At the r2SCAN+rVV10 level, HgC4N2H4Cl2 (space group C2/m) shows an average on-site force constant of Hg of 87 N/m, an average on-site force constant of C of 817 N/m, an average on-site force constant of N of 630 N/m, an average on-site force constant of H of 231 N/m and an average on-site force constant of Cl of 47 N/m. At the r²SCAN level, Sr2FeH6 (space group Fm-3m, #225) shows an average on-site force constant of Sr of 95 N/m, an average on-site force constant of Fe of 405 N/m and an average on-site force constant of H of 77 N/m. At the r²SCAN level, Cu2HgSiSeS3 (space group Cm, #8) shows an average on-site force constant of Cu of 58 N/m, an average on-site force constant of Hg of 67 N/m, an average on-site force constant of Si of 257 N/m, an average on-site force constant of Se of 148 N/m and an average on-site force constant of S of 156 N/m. At the r²SCAN level, Ca3Ga2Sn2SiO12 (space group I41/acd) shows an average on-site force constant of Ca of 134 N/m, an average on-site force constant of Ga of 361 N/m, an average on-site force constant of Sn of 448 N/m, an average on-site force constant of Si of 690 N/m and an average on-site force constant of O of 244 N/m. According to r2SCAN+rVV10, Zn2(O2)F4 (space group C2/m, #12) has an average on-site force constant of Zn of 183 N/m, an average on-site force constant of O of 409 N/m and an average on-site force constant of F of 113 N/m. At the r2SCAN+rVV10 level, PtTe (space group R-3m, #166) shows an average on-site force constant of Pt of 190 N/m and an average on-site force constant of Te of 140 N/m. According to r2SCAN+rVV10, K6MgBr8 (space group Fm-3m, #225) has an average on-site force constant of K of 33 N/m, an average on-site force constant of Mg of 59 N/m and an average on-site force constant of Br of 40 N/m. At the r2SCAN+rVV10 level, HgCd4S5 (space group R3m) shows an average on-site force constant of Hg of 72 N/m, an average on-site force constant of Cd of 98 N/m and an average on-site force constant of S of 124 N/m. According to r2SCAN+rVV10, Hg3ZrSe2Cl6 (space group P21/c) has an average on-site force constant of Hg of 107 N/m, an average on-site force constant of Zr of 216 N/m, an average on-site force constant of Se of 153 N/m and an average on-site force constant of Cl of 65 N/m. At the r²SCAN level, LiSr2Fe2N3 (space group C2/c, #15) shows an average on-site force constant of Li of 73 N/m, an average on-site force constant of Sr of 102 N/m, an average on-site force constant of Fe of 263 N/m and an average on-site force constant of N of 182 N/m. According to r²SCAN, Sr3LaNb3O12 (space group R3, #146) has an average on-site force constant of Sr of 109 N/m, an average on-site force constant of La of 164 N/m, an average on-site force constant of Nb of 526 N/m and an average on-site force constant of O of 193 N/m. According to r²SCAN, SrMn2AsP (space group I4mm) has an average on-site force constant of Sr of 43 N/m, an average on-site force constant of Mn of 122 N/m, an average on-site force constant of As of 119 N/m and an average on-site force constant of P of 118 N/m. According to r²SCAN, La2Ni2Zn (space group Immm, #71) has an average on-site force constant of La of 65 N/m, an average on-site force constant of Ni of 42 N/m and an average on-site force constant of Zn of 76 N/m. At the r²SCAN level, CuPt-ordered InGaP2 shows an average on-site force constant of In of 164 N/m, an average on-site force constant of Ga of 142 N/m and an average on-site force constant of P of 180 N/m. According to r²SCAN, Ca2Al2SiO7 (space group P21, #4) has an average on-site force constant of Ca of 108 N/m, an average on-site force constant of Al of 484 N/m, an average on-site force constant of Si of 768 N/m and an average on-site force constant of O of 296 N/m. According to r2SCAN+rVV10, Cu2MnSnTe2Se2 (space group C2, #5) has an average on-site force constant of Cu of 65 N/m, an average on-site force constant of Mn of 93 N/m, an average on-site force constant of Sn of 153 N/m, an average on-site force constant of Te of 120 N/m and an average on-site force constant of Se of 122 N/m. At the r2SCAN+rVV10 level, HfTiS4 (space group C2/m, #12) shows an average on-site force constant of Hf of 192 N/m, an average on-site force constant of Ti of 131 N/m and an average on-site force constant of S of 135 N/m. At the r²SCAN level, BaZnTe2O7 (space group Ama2, #40) shows an average on-site force constant of Ba of 84 N/m, an average on-site force constant of Zn of 154 N/m, an average on-site force constant of Te of 577 N/m and an average on-site force constant of O of 213 N/m. According to r²SCAN, YAuIn (space group P-62m) has an average on-site force constant of Y of 92 N/m, an average on-site force constant of Au of 90 N/m and an average on-site force constant of In of 98 N/m. According to r2SCAN+U, La4Ni3O8 (space group I4/mmm) has an average on-site force constant of La of 180 N/m, an average on-site force constant of Ni of 174 N/m and an average on-site force constant of O of 132 N/m. At the r2SCAN+U level, MgNiF4 (space group I41md, #109) shows an average on-site force constant of Mg of 194 N/m, an average on-site force constant of Ni of 242 N/m and an average on-site force constant of F of 131 N/m. According to r²SCAN, Cu2WO4 (space group P-1, #2) has an average on-site force constant of Cu of 142 N/m, an average on-site force constant of W of 726 N/m and an average on-site force constant of O of 264 N/m. According to r2SCAN+rVV10, BiScSe3 (space group R3m, #160) has an average on-site force constant of Bi of 107 N/m, an average on-site force constant of Sc of 110 N/m and an average on-site force constant of Se of 91 N/m. According to r²SCAN, Ag2F3 (space group C2/c, #15) has an average on-site force constant of Ag of 131 N/m and an average on-site force constant of F of 73 N/m. According to r2SCAN+U+rVV10, MoI3 (space group P63/mcm) has an average on-site force constant of Mo of 162 N/m and an average on-site force constant of I of 73 N/m. At the r2SCAN+U level, GaVF6 (space group R-3, #148) shows an average on-site force constant of Ga of 352 N/m, an average on-site force constant of V of 398 N/m and an average on-site force constant of F of 142 N/m. According to r²SCAN, C14 Laves phase KAu2 (space group P63/mmc) has an average on-site force constant of K of 44 N/m and an average on-site force constant of Au of 72 N/m. According to r²SCAN, CuNb3O8 (space group P21/c, #14) has an average on-site force constant of Cu of 52 N/m, an average on-site force constant of Nb of 455 N/m and an average on-site force constant of O of 205 N/m. At the r2SCAN+U level, Rb4K2Fe2O5 (space group C2/m) shows an average on-site force constant of Rb of 38 N/m, an average on-site force constant of K of 53 N/m, an average on-site force constant of Fe of 245 N/m and an average on-site force constant of O of 126 N/m. At the r²SCAN level, Y2PdO4 (space group Pbca, #61) shows an average on-site force constant of Y of 236 N/m, an average on-site force constant of Pd of 287 N/m and an average on-site force constant of O of 184 N/m. According to r2SCAN+rVV10, KBiTe2 (space group R-3m, #166) has an average on-site force constant of K of 29 N/m, an average on-site force constant of Bi of 70 N/m and an average on-site force constant of Te of 63 N/m. At the r²SCAN level, CoSbS (space group Pbca) shows an average on-site force constant of Co of 209 N/m, an average on-site force constant of Sb of 186 N/m and an average on-site force constant of S of 181 N/m.